Compound, Space group, System, Functional, Remark, Result
Al3Ni2, "P-3m1, no. 164", H_i, LAK + defect scattering theory, not checked against measurements, residual resistivity in the dilute limit (averaged over directions) 3.01 μΩ cm per at.%
the reaction Al(CH3)I2* → Al(CH3)I* + I* on Mo(110), -, -, harmonic transition-state theory on rev-vdW-DF2, this method missed its lab check on barriers; a bond is so stretched that an adsorbate may be little more than its pieces; a pose with a barely broken bond is lower; the path may not begin at the reactant's pose, log10 of the forward rate constant in s⁻¹ (200 °C) -21.6; log10 of the forward rate constant in s⁻¹ (300 °C) -15.5; log10 of the forward rate constant in s⁻¹ (400 °C) -11.3
"one Sb atom on suspended single-layer 1T-PtS2 with a closest-spaced pair of V_S, one per face", -, "adsorption geometry, 46-atom sheet under periodic boundary conditions", r²SCAN+rVV10, -, highest filled level relative to the vacuum (on the atom's side) -6.06 eV; lowest empty level relative to the vacuum (on the atom's side) -5.71 eV
Al, Fm-3m, "cleavage through a sheet of Sc on Al sites in the (111) plane, 3.63 Sc per nm² or 1 per 4 primitive cells of the plane, neutral cell, cut between atomic planes 2.30 Å apart", RPBE on rescaled r²SCAN geometries, the same calculation in r2SCAN missed its lab check, "change in the relaxed work of separation per Sc atom (its segregation energy from the crystal to the new surface, negative if it embrittles) 0.11 eV; relative change in the relaxed work of separation (from the pure crystal's) 3.9 %"
the reaction WO(OH)Cl2* → WOCl2* + OH* on W(110), -, -, r²SCAN+rVV10//rev-vdW-DF2, the same calculation in rev-vdW-DF2 missed its lab check; further bonds break past the saddle, activation barrier from the adsorbed reactant 0.70 eV
non-crystalline InGaZnO4, -, "Ga atom (bonded to 3 O and 2 H; to 4 O without the defect; 1.69 Å from the defect) at an O vacancy holding two H (charge 0; as two H on metals; the missing O was bonded to 2 Ga and 1 Zn; nearest metals Ga at 1.7 Å, Ga at 1.9 Å, Zn at 2.0 Å, Zn at 3.8 Å and In at 3.9 Å)", HSE06 on r²SCAN geometries, such values missed their lab check; a learned potential made the glass, quadrupole coupling C_Q of ⁷¹Ga 21.2 MHz
bare CoSi2(111) slab whose topmost trilayer is Si–Co–Si, -, -, r²SCAN ΔSCF on r²SCAN+rVV10 geometries, "its lab check passed, but had no case like this", "core-level Si 2p3/2 binding energy (interior line, in the bulk, from the Fermi level, calibrated to one measured line) 99.39 eV"
Ruddlesden-Popper Sr3Hf2O7, -, "stress-free, space group Cmc21, the ideal Ruddlesden-Popper cell's axes a ≤ b", LDA, this method missed its lab check, lattice constant a 4.045 Å; lattice constant b 4.045 Å; lattice constant c 20.567 Å; volume per formula unit 168.23 Å³
the reaction CH3C(CH)N* → CH3CCH* + N* on Si-terminated Mo3Si(110), -, -, rev-vdW-DF2, not checked against measurements, reaction energy (each species adsorbed separately) 0.80 eV
the reaction Cu(hfac)(cod)* → Cu(cod)* + hfac* on Cu(111), -, "cod: 1,5-cyclooctadiene, hfac: hexafluoroacetylacetonate", RPBE//rev-vdW-DF2, "no saddle was found on the path; the reactant is unbound in this method, so this means little", energy of the proposed path's top above the adsorbed reactant 1.13 eV
a-InGaZnO (In:Ga:Zn = 4:1:1), -, "In atom (bonded to 6 O; 3.27 Å from the defect) at interstitial H (charge +1; as a hydroxyl; nearest metals Ga at 2.5 Å, In at 2.5 Å, In at 2.5 Å, Zn at 2.7 Å and In at 3.3 Å)", r2SCAN, "not checked against measurements; a learned potential made the glass; without the cell's charged background, about 0.2 eV higher per unit of positive charge; with the core hole its sign may differ", initial-state In 1s binding-energy shift (relative to its element's mean in the defect-free film) -0.27 eV; initial-state In 1s binding-energy shift (relative to the same atom without the defect) 0.15 eV
Ti in place of Ga at the 180° domain wall on (10-10) in wurtzite GaN, -, "the zigzag inversion boundary IDB*, charge +1, one defect per 99 Å² of wall, wall moving held flat", LDA on r²SCAN+rVV10 geometries, "not checked against measurements; uncorrected for its images' field, which can attract the wall", barrier for the wall to step through the defect (easier direction) 3.038 eV; barrier for the wall to step through the defect (harder direction) 3.063 eV; highest overall climb for the wall to pass the defect (easier direction) 3.600 eV; highest overall climb for the wall to pass the defect (harder direction) 3.611 eV
CH3CHCHC adsorbed on C54-TiSi2(111) with Si termination, -, -, rev-vdW-DF2, -, shortest bond from adsorbate C to surface Si 1.84 Å; shortest bond from adsorbate C to surface Ti 2.23 Å; longest C-C bond length within the adsorbate 1.50 Å; C-H bond length within the adsorbate 1.10 Å
gas-phase H-loss channel CF3SH⁻ → CF3S⁻ + H (parent anion made up of loosely bound fragments), -, parent molecule: trifluoromethanethiol, ωB97M-V//ωB97X-D3(BJ), not checked against measurements, dissociation energy at 0 K 1.28 eV
a-InGaZnO (In:Ga:Zn = 1:1:2), -, nearest metal to an H on metal at interstitial H (charge -1), HSE06 ΔSCF on r²SCAN geometries, "not checked against measurements; a learned potential made the glass; without the cell's charged background, about 0.2 eV higher per unit of positive charge; some sites include a lasting rearrangement of the glass; most sites probably have a lower form", "core-level Ga 2p binding-energy shift (relative to its element's mean in the defect-free film, mean over 5 sites where that is Ga) -0.12 eV; core-level Ga 2p binding-energy shift (relative to its element's mean in the defect-free film, lowest of 5 sites where that is Ga) -0.37 eV; core-level Ga 2p binding-energy shift (relative to its element's mean in the defect-free film, highest of 5 sites where that is Ga) 0.20 eV; core-level Zn 2p binding-energy shift (relative to its element's mean in the defect-free film, mean over 14 sites where that is Zn) 0.05 eV; core-level Zn 2p binding-energy shift (relative to its element's mean in the defect-free film, lowest of 14 sites where that is Zn) -0.30 eV; core-level Zn 2p binding-energy shift (relative to its element's mean in the defect-free film, highest of 14 sites where that is Zn) 0.73 eV"
"the aqueous conversion of [Sn(C3H2O4)(OH)2(H2O)2] (octahedral, singlet, ligand bound by 2 carboxyl O) to [Sn(C3H3O4)(OH)3(H2O)2] (octahedral, singlet, ligand bound by 1 carboxyl O, protonated at carboxyl O)", -, "balanced by liquid water; ligand, in any protonation state: malonate", LC-ωPBE-D3(BJ)/SMD//B3LYP-D4 with no outer waters, not checked against measurements, standard Gibbs energy change at 25 °C 18.2 kJ/mol